Computed values

At the MS2 level, a freestanding sheet of Bi1 Ge1 Sb1 Te4 (remark: doubtful) shows an IP of 5.24 eV.